AM05 gives TiNbSi4 in P-1, no. 2 (remark: doubtful: it includes the strain energy of another functional's geometry) a mixing energy relative to NbSi2 and TiSi2 in the Cmcm structure of 3.636 meV/atom.